r²SCAN+rVV10 predicts that the tetragonal (P42/nmc) phase of ZrO₂ doped with Cd on 3.12% of cation sites, with 1.56% of the O sites vacant for charge compensation (stress-free, one quasi-random Zr31CdO63 cell) has an average Bader charge of Cd of 1.35 e, an average Bader charge of Zr of 2.69 e and an average Bader charge of O of -1.35 e.
PBEsol ΔSCF on r²SCAN geometries gives Si on Zr's site next to interstitial O in monoclinic ZrO2 (P21/c) (charge 0, atom: Zr with 8 O at 2.07 to 2.44 Å, 2.4 Å from the defect) (remark: such values missed their lab check, which had only other elements) an EB(Zr 3d) − EB(Zr 3d, perfect crystal) of -0.04 eV.
PBEsol on HSE06 geometries gives a complex of P substituting for Si and B substituting for Si in β-trisilicon tetranitride (charge +1, spin 1/2, about C1 symmetry, nucleus: Si with 4 N at 1.71 to 1.82 Å, 1.82 Å from the atom with the most spin) (remark: the isotropic part lacks core polarization) an isotropic HFCC of ²⁹Si of 17.6 MHz and an anisotropic ²⁹Si hyperfine constant b (A∥ = a + 2b) of 0.24 MHz.
DFT-r2SCAN predicts that F_O in a-InGaZnO₄ (charge -1, as a fluoride ion, with two electrons trapped near it, with F bonded to Ga at 2.05 Å, Zn at 2.16 Å, In at 2.51 Å) (remark: a learned potential made the glass; in a larger cell the conduction band may take its electrons) has a harmonic frequency of the defect's highest localized mode with the host clamped of 284 cm^-1 and a Bader charge q_Bader of that F of -0.82 e.
DFT-r2SCAN predicts that an O atom (bonded to 2 In and 2 Zn; 2.84 Å from the defect) at an O vacancy holding two H (charge +2; as one H on metal and a hydroxyl; the missing O was bonded to 2 In and 1 Zn; nearest metals Zn at 1.9 Å, In at 2.0 Å, In at 2.3 Å, In at 3.2 Å and In at 3.4 Å) in amorphous In-Zn oxide (In:Zn = 1:1) (remark: such values missed their lab check; a learned potential made the glass; the sign means little, as η is near 1) has a ¹⁷O C_Q of 1.65 MHz and a quadrupolar asymmetry of 0.90.
harmonic transition-state theory on optB88-vdW//rev-vdW-DF2 predicts that the reaction SiCl* + H* → HCl* + Si* on Si-terminated TiSi(210) (axes b < c < a) (remark: the same calculation in rev-vdW-DF2 missed its lab check on barriers; only an estimate, as no saddle converged) has a lg(kf/s⁻¹) at 200 °C, site-normalised, unit coverages of -2.0, a lg(kf/s⁻¹) at 300 °C, site-normalised, unit coverages of 0.6, a lg(kf/s⁻¹) at 400 °C, site-normalised, unit coverages of 2.5 and a log10 of the reverse rate constant in s⁻¹ at 300 °C, per site at unit coverages of 8.5.
ωB97M-V/C-PCM//B3LYP-D4 predicts that the aqueous cleavage of the Si-N bond of Si(NH2)3-NHSi(OH)3 (a cluster model of silicon nitride) by HF2⁻ (3 further explicit waters, etchant at 1 mol/L, associative path) (remark: this method missed its lab check; the change with temperature is unreliable; probably overstates the barrier, as another protonated group would leave first; ωB97M-V's Si-N barriers are far below those from measured etch rates) has a log10(k_Eyring/s⁻¹) per bond at 80 °C with 1 mol/L etchant of 5.1.
r²SCAN + a Boltzmann size-effect model predicts that ε-Cu₃Sn (Pmmn) ((111) top surface, current in that plane and perpendicular to [10-1], single crystal with fully diffuse surfaces, with the a axis shorter than b) (remark: not checked against measurements; its bulk resistivity comes from a calculation that missed its lab check) has a 295 K resistivity of a square nanowire, 5 nm × 5 nm cross-section of 26.1 μΩ-cm, a 295 K resistivity of a square nanowire, 10 nm × 10 nm cross-section of 16.0 μΩ-cm and a 295 K resistivity of a square nanowire, 20 nm × 20 nm cross-section of 10.9 μΩ-cm.